Calculated properties

Calculations on Rb4AuI3 [Cmmm, no. 65] with r2SCAN yield a wavenumber of the lowest-lying optical phonon at the Brillouin zone centre (negative if imaginary) of 22.67 cm^-1, a mean clamped-ion dielectric constant of 2.835 and a polarization-averaged long-wavelength refractive index of 1.684.